Calculated properties

A (110)-oriented surface of Sr4Mg3 (space group I4/mmm, tetragonal) (8.6 Å film) was studied in PBEsol, where its density of states within about 0.2 eV of the Fermi energy equals 0.907 states/eV per atom. A (11-20)-oriented surface of Mo2Ru4CuAl (space group R-3m, rhombohedral) (10.6 Å film) was studied in BEEF-vdW, where its density of states within about 0.2 eV of the Fermi energy equals 0.615 states/eV per atom. The (001) surface of ZrTa8Nb2 (space group C2/m) (21.4 Å film) was studied in PET-MAD-S 1.6 (machine-learned potential), where its specific surface energy equals 2.7 J/m^2. Pb substituting for Ni in γ′-Ni3Al (space group Pm-3m) (8.33% Pb) was studied in PBEsol, where its total magnetization of the cell equals 0.000 Bohr magnetons and its highest spin moment of any atom equals 0.000 Bohr magnetons. PbCl2F (space group I4/mmm, tetragonal) was studied in LDA (remark: doubtful: the cell and its end members may not have kept one structure), where its formation energy referenced to the Fm-3m phases of PbF3 and PbCl3 equals -10.12 meV atom⁻¹. MgAg2TiSe4 (space group I-4) was studied in r2SCAN, where its C13 equals 46.42 GPa, its C33 equals 59.47 GPa, its C44 equals 13.04 GPa, its ν (Hill average) equals 0.402, its polycrystalline longitudinal elastic wave velocity vl equals 3.708 km s⁻¹ and its shear sound speed (polycrystalline) equals 1.503 km s⁻¹. Within r2SCAN, a neutral C_i center in ordered W1.5Mo0.5CuAl5 (space group P4/mmm, tetragonal) (32-atom cell, from the pure elements) is found to have an E_form of 1.1 eV. ordered ZnGa1.5Al1.25In0.25 (space group C2/m, monoclinic) was studied in HSE06 (remark: doubtful: it includes the strain energy of another functional's geometry), where its E_f equals 0.1 eV per atom. A (100)-oriented surface of BaPtZn3 (space group I4mm, tetragonal) (4.4 Å film) was studied in HSEsol+SOC, where its calculated energy gap equals 0.0 eV. ordered Cd0.6Zn0.1Hg0.3Se0.2Te0.8 (space group Pm, monoclinic) was studied in PET-MAD-S 1.6 (machine-learned potential), where its shear sound speed (polycrystalline) equals 1.470 km s⁻¹ and its Debye temperature from elastic constants equals 153.0 K. SrPt4P6 (space group C2/c) was studied in DSH, where its calculated widest band gap in the vicinity of the Fermi level equals 0.633 eV and its calculated gap between the highest occupied and lowest unoccupied levels equals 0.633 eV. Within LDA, a (001)-oriented surface of HfPtPd2 (space group Cmcm, orthorhombic) (6.9 Å film) is found to have a WF of 5.2 eV. Within r2SCAN, Ga substituting for Si in LiNi2Si (space group Fm-3m) (1 in 8) is found to have a density of states within about 0.4 eV of the Fermi energy of 0.535 states/eV per atom. A neutral Vac_Mo center in VMo (space group Fd-3m, cubic) (32-atom cell, V-rich) was studied in LDA (remark: doubtful: it includes the strain energy of another functional's geometry), where its E_form equals 4.1 eV. Within HSEsol, a (10-10) film of Ti2Rh3Cu (about 7 Å thick ({211} on the underlying cubic axes), with Ag for the outermost Cu) is found to have a WF of 4.1 eV. A (001)-oriented surface of Au3CuIn (space group P2_1/c, monoclinic) (4.2 Å film) was studied in PET-MAD-S 1.6 (machine-learned potential), where its specific surface energy equals 0.8 J/m^2. gallium(II) sulfide (GaS) (space group C2/m, monoclinic) was studied in r2SCAN+D3(BJ), where its average distance from Ga to its 4 nearest neighbors equals 2.356 Å. Within PET-OMat-S (machine-learned potential), Fe3Ni5 (space group Cmmm) is found to have a volume of 11 Å^3/atom. HgZn2SSe2 (space group Imm2, orthorhombic) was studied in PBEsol, where its average electron effective mass equals 0.05 m0. Nb3V5 (space group Cmmm) was studied in PET-OMat-S (machine-learned potential), where its E_f equals 0.0 eV per atom. Within AM05, Br substituting for S (site 7 of 8) in MgZn3S4 (space group P3m1) (1 in 24) (remark: doubtful) is found to have a total magnetization of the cell of 0.002 Bohr magnetons and a highest spin moment of any atom of 0.000 Bohr magnetons. A P_Te center (site 2 of 2) in La6GeTe3S2 (space group C2/m, monoclinic) (1 in 9) was studied in r2SCAN+SOC (remark: doubtful: it includes the strain energy of another functional's geometry), where its substitutional energy equals 0.2 eV. A (100)-oriented surface of Ga3PAs2 (space group C2, monoclinic) (17.8 Å film) was studied in r2SCAN, where its specific surface energy equals 0.8 J/m^2. Ga4AsP2Bi (space group P-42m, tetragonal) was studied in PET-OMat-S+D3(BJ) (machine-learned potential), where its bulk modulus equals 62 GPa.